Simulation summary

gallium occupying an arsenic lattice site near the interface of Al<sub>2</sub>O<sub>3</sub> on As-terminated GaAs(001), 9.4 Å into the GaAs from interface 2, the lower As-terminated (001) face of GaAs against Al2O3, at a site bonded to 4 Ga by DFT-HSE06 (remark: one site in one model; not converged with the cell's size; this method missed its lab check; includes rebonding) → vertical charge transition level above the GaAs VBM (charge 0 → -1) 0.85 eV, E<sub>relax</sub> after vertical transition (0 → -1) 0.44 eV, vertical charge transition level above the GaAs VBM (charge -1 → 0) 0.20 eV, E<sub>relax</sub> after vertical transition (-1 → 0) 0.20 eV, configuration coordinate displacement ΔQ for the 0/-1 transition 4.0 amu^½ Å